Within DD-PBE0, the F dopant at the O site of amorphous Ga-Zn-O with cation ratio Ga:Zn = 1:5 (remark: a learned potential made the glass; not checked against measurements) is found to have a σ(ΔE_rxn) over sites for filling V_O from ½F2 (q = 0 → +1, EF = EC) of 0.34 eV.